Simulation summary

We ran Boltzmann equation in r²SCAN on Zn2SeS (P-4m2) (temperature: 300) and found that its average lattice thermal conductivity at 300 K (r2SCAN) is 18.2 W/(m K), its minimum over directions of the lattice thermal conductivity κl at 300 K from r2SCAN Boltzmann transport is 16.88 W/(m K), its max-to-min anisotropy ratio of the phonon thermal conductivity at 300 K from r²SCAN BTE calculations is 1.12, its average phonon linewidth-to-frequency ratio at 300 K from the Boltzmann transport equation with r2SCAN is 1.36 % and its ratio of coherence conductivity κc to total lattice thermal conductivity κL at 300 K (BTE with the r2SCAN functional) is 0.39 %. When GaAlTeO6 (P42nm) is calculated with r²SCAN, the calculated E_gap is 2.53 eV. When Cs2RbBiTe3 (Pnma) is calculated with r²SCAN+rVV10, the modulus of elasticity in shear is 3 GPa and the E-modulus is 8 GPa. We ran r²SCAN on Na3Mg3Sc3TeSe8 (Cm) and found that its net spin moment is 0.00 Bohr magnetons per atom. We ran Boltzmann equation in PET-MAD, on a structure that the potential relaxed and DFT didn't on CsSrSb (P4/nmm) (temperature: 300) and found that its proportion of lattice thermal conductivity due to interband phonon tunnelling at 300 K (Boltzmann transport, machine-learned interatomic potential) is 3.00 %, its fractional four-phonon scattering rate Γ4/Γ_tot of heat-carrying phonons at 300 K from the Boltzmann transport equation (BTE) using an ML interatomic potential is 13.0 %, its phonon mean free path at 50% cumulative lattice thermal conductivity at 300 K (BTE, machine-learning potential) is 10.3 nm, its lattice contribution to the a-axis thermal conductivity at 300 K (MLFF + BTE) is 1.51 W/(m K), its b-axis lattice thermal conductivity at 300 K (machine-learned interatomic potential, phonon BTE) is 1.51 W/(m K) and its phonon thermal conductivity along the c axis at 300 K from the BTE with an ML potential is 0.83 W/(m K). We ran r²SCAN on Ag4CdSn (F-43m) and found that its bulk modulus B0 is 80 GPa. When HgZnSiO4 (I-4) is calculated with r²SCAN, the crystal density is 6.02 g/cm³, the energy relative to competing phases is 55 meV per atom and the cohesive energy is 4.41 eV/atom. We ran AMSET without the carriers' screening of phonons (r²SCAN's bands fitted to HSE06's, with spin-orbit coupling) on MgAs4 (P41212) (temperature: 900, bands: hse06, carriers: electrons, doping: 19) and found that its AMSET-predicted Seebeck coefficient α at 900 K for 10¹⁹ cm⁻³ electron doping is -526 μV K⁻¹, its AMSET-calculated power factor (PF) at 900 K, maximised over electron concentration is 39.3 μW/(cm K²), its peak n-type thermoelectric power factor S²σ at 900 K along the most favorable axis, from AMSET is 52.3 μW/(cm K²), its n-type power factor anisotropy at 900 K (AMSET, best-axis peak over worst-axis value at the same doping) is 3.7 and its peak n-type ZT at 900 K with an assumed lattice thermal conductivity is 1.63. When Tm4Ge6O5 (P-3m1) is calculated with a learned potential, on a structure that the potential relaxed and DFT didn't, the MLIP-relaxed volume (no DFT relaxation) is 16.76 A^3/atom, the MLIP formation energy (MLIP-relaxed structure, no DFT relaxation) is -2.192 eV/atom and the ML-potential decomposition energy (negative if stable, structure relaxed by the potential and not by DFT) is 84 meV per atom. We ran r²SCAN+U+rVV10, with HSE06's ε∞ on Cu2(BF4)F3 (P-1) and found that its wavenumber of the highest vibrational mode at the Brillouin zone center with TO–LO splitting is 1234 cm⁻¹ and its combined spectral width of the hyperbolic regions is 475 cm⁻¹. We ran r²SCAN on ScC (R-3c) and found that its crystal density is 3.67 g/cm³, its cohesive energy is 6.34 eV/atom and its DOS at the Fermi level is 0.586 per eV per atom. Experimentally, ScC (hexagonal) has a density of 3.577 g/cm³ (X-ray). We ran r²SCAN on monazite-type neodymium vanadate and found that its heat of formation is -3.22 eV/atom. When K2Ba6Cd7Sn9Ge30 (R3) is calculated with r²SCAN+rVV10, the modulus of elasticity in shear is 27 GPa and the E-modulus is 69 GPa. When MgMnNi4SnGe (F-43m) is calculated with a learned potential, at 300 K with vibrations, on a structure that the potential relaxed and DFT didn't, the finite-temperature volume V at 300 K (MLIP, vibrations included) is 13.30 A^3/atom. We ran Meep, on r²SCAN on CaBi6S4 (P-3m1) (gap: HSE06) and found that its best focus (BF) difference between two pitches on the photomask is 14.2 nm and its dense-line contrast of the mask is 94.0 %. We ran r²SCAN on a (201)-oriented AcHO surface (Pnma) and found that its surface energy γ is 0.81 J m-2. We ran r²SCAN+rVV10 on Y3Pd7Au2 (P2/m) and found that its bulk modulus B0 is 146 GPa. When Sr2Te5Cl2 (Cmcm) (wavelength: 633, thickness: 10) is calculated with r²SCAN, the reflectance contrast between polarisations at 633 nm is 78 points. When LiCuSi (Pnma) is calculated with PBEsol, the net spin moment is 0.00 Bohr magnetons per atom. We ran DD-r²SCANH with spin-orbit coupling on RaPbF6 (P21/c) and found that its calculated E_gap is 7.07 eV. When tetragonal garnet calcium metagermanate is calculated with r²SCAN, the net spin moment is 0.00 Bohr magnetons per atom. When CsDySiS4 (P212121) is calculated with r²SCAN+rVV10, the modulus of elasticity in shear is 15 GPa and the E-modulus is 39 GPa. When LiRuAlSi (F-43m) is calculated with r²SCAN, the calculated E_gap is 0.00 eV. We ran r²SCAN on Gd2W2O9 (P21/c) and found that its bulk modulus B0 is 132 GPa. We ran HSE06 on Rb3Ba4AgHf2Zr2Nb4O24 (Cmm2) and found that its calculated E_gap is 3.73 eV. When AgTa3O8 (Ibam) is calculated with HSE06, the heat of formation is -2.58 eV/atom. We ran r²SCAN on LuYMgS4 (Imma) and found that its TD-DFT reflectivity R at λ = 58.4 nm is 5.1 %, its TD-DFT reflectivity R at λ = 30.4 nm is 0.52 %, its absorption length at 58.4 nm (TDDFT) is 26.3 nm and its absorption length at 30.4 nm (TDDFT) is 28.8 nm. We ran r²SCAN+rVV10 on CaGe5(P2Se6)3 (Pc) and found that its bulk modulus B0 is 22 GPa. When Cs4Ti3SiB4O16 (I-42m) is calculated with r²SCAN, the crystal density is 3.94 g/cm³, the energy relative to competing phases is 72 meV per atom and the cohesive energy is 6.02 eV/atom. When LiScSn3O8 (P63mc) (temperature: 300) is calculated with Boltzmann equation in the hybrid HSE06, the average lattice thermal conductivity at 300 K (HSE06) is 12.2 W/(m K), the lattice thermal conductivity along the least conductive direction at 300 K (BTE, HSE06) is 9.29 W/(m K), the lattice thermal conductivity anisotropy ratio κ_max/κ_min at 300 K (BTE, HSE06) is 1.47, the mean relative phonon linewidth at 300 K (BTE, HSE06) is 1.32 % and the ratio of coherences' conductivity κC to total lattice thermal conductivity at 300 K (Boltzmann equation, HSE06) is 3.10 %. When yttrium tungstate (C2/c) is calculated with r²SCAN, the heat of formation is -2.87 eV/atom. In experiments on Y2W3O12 (Pbcn), the formation enthalpy is -4740 kJ/mol. When LaZnGa2AlP4O (P63mc) is calculated with HSE06, the calculated lowest direct bandgap is 2.06 eV, the crystal density is 4.26 g/cm³ and the energy relative to competing phases is 51 meV per atom.